{"compound": "Cs3VCl6·4H2O", "space_group": "#71", "method": "r²SCAN+U", "effective density of valence states at 300 K [per cm³]": 1e+21, "distance to the next valence band of its spin [eV]": 0.00, "distance to the valence top of the other spin [eV]": 0.82}